## HO₃Sc₄ (space group Pm3̄m, cubic)
r²SCAN results
shear modulus: 80 GPa
Young's modulus: 206 GPa

## CuSbSe (space group Pbcn, orthorhombic)
HSE results
computed least direct gap: 0.53 eV

## Al₃AsSSe₂ (space group Cm, monoclinic)
r²SCAN results
electronic permittivity by r2SCAN: 5.75

## AsInMg₃Se₃ (space group R3m, rhombohedral)
r²SCAN results
shear modulus: 20 GPa
Young's modulus: 53 GPa

## Cr2AlB2 (space group Cmmm)
GGA-PBEsol results
phonon-limited resistivity at 300 K: 9.4 μΩ cm

## O₁₃Pb₃Ta₄ (space group R3m, rhombohedral)
G₀W₀@r²SCAN (with r²SCAN's spin-orbit coupling added) results
computed least direct gap by G0W0 with spin-orbit coupling: 4.44 eV
computed excess of the least direct gap over the band gap by G0W0 with spin-orbit coupling: 0.13 eV

## Cs7LiPb8 (space group Pa-3)
r²SCAN+rVV10 results
shear modulus: 5 GPa
Young's modulus: 13 GPa

## CaGa₄O₇ (space group C2/c, monoclinic)
r²SCANh results
computed band gap: 4.26 eV

## BK₃Se₃ (space group P6₃/m, hexagonal)
r²SCAN results
volume: 33.4 Å³/atom

## Cu2CmBS4 (space group P3121)
r²SCAN results
largest atomic moment: 6.75 μB
magnetisation: 0.00 T
lead of parallel spins over the best other order: -2 meV per magnetic atom

## gallium antimonide
r²SCAN+rVV10 results
volume: 28.5 Å³/atom

## O₄Sn₃Sr (space group P6̄2c, hexagonal), (303̄1) facet
r²SCAN results
remark: may be polar
surface energy: 0.57 J/m2